Calculated properties

PbMgCs2Se4 (space group #121) by LDA+SOC (remark: without LO-TO splitting) => top zone-centre optical mode 274 1/cm
CoSb2 (space group #140) by AM05 (remark: without LO-TO splitting) => top zone-centre optical mode 171 1/cm